With r²SCAN ΔSCF on HSE06 geometries, we obtain for a Hf atom (bonded to 6 O at 1.90 to 2.42 Å; 2.1 Å from the defect's centre; 1.5 Å into the monoclinic HfO2 from the interface) at an O vacancy (charge 0; 3.4 Å into the monoclinic HfO2 from the interface) in a stack of HfO2 (monoclinic, (001) orientation) on SiO2 (amorphous) (remark: atoms' shifts narrowly missed their lab check; one small model of the interface; the frozen core made Hf's shifts 21% too large in test molecules) a Hf 4f BE shift vs. the mean BE inside defect-free m-HfO2 of -0.96 eV.
Calculations on a Hf atom (bonded to 6 O at 1.97 to 2.34 Å and 1 H at 2.03 Å; bonded to the added H; 1.2 Å into the amorphous HfO2 from the SiO2/HfO2 interface nearest the channel's lower face) at interstitial H (charge -1; 0.6 Å into the amorphous SiO2 from the SiO2/HfO2 interface nearest the channel's lower face) in a stack of (110) silicon with HfO2 over an interlayer of SiO2 with r²SCAN ΔSCF on HSE06 geometries (remark: atoms' shifts narrowly missed their lab check; one small model of the interface; without the defect, a final state kept from drawing electrons into an empty level; a final state kept from drawing electrons into an empty level; the frozen core made Hf's shifts 21% too large in test molecules) yield a XPS binding-energy shift of Hf 4f from the same atom's defect-free value of -0.62 eV.